B2NP [#115], at 4 GPa by r2SCAN meta-GGA → theoretical E_g 0.67 eV
Ta2Nb2CN [#44], on the lattice of Ta2Mo2CN by DFT (PBEsol) → λ_ep 0.995, mean free path l_e of conduction electrons at 300 K 1.982 nm
SnSi7Ge2 [Cm] by SCAN (remark: doubtful: it includes the strain energy of another functional's geometry) → alloy formation enthalpy from the Imm2 parent compounds SnGe9 and SnSi9 17.45 meV per atom
Bi2H2ClI3 [#156] by r²SCAN+D3(BJ) → volume 26.3 A^3/atom